With DFT-PBE, we obtain for BaIn<sub>4</sub>Si<sub>3</sub> (space group P4/mmm, #123) a length of lattice vector a of 4.766 Å, a unit cell dimension c of 9.295 Å, a volumetric mass density of 5.356 g/cm3 and a mean distance to the closest neighbouring atom of 2.872 Å.